Computed values

According to HSE, BiGeTe3 [R-3] has a size of the change in the HSE06 band gap for 1% of stretch in the plane of 86.2 meV.